Simulation summary

## Y3AlN (Cmcm), (110) surface, 6.8 Å film
HSE06 hybrid DFT results
calculated bandgap: 0.00 eV